First-principles data

HLE17 predicts that a neutral Al vacancy in Ga3AlN4 (space group I-42m) (32-atom cell) (remark: doubtful) has a net spin moment of the cell of 0.032 μB and a largest spin moment on one atom of 0.008 μB.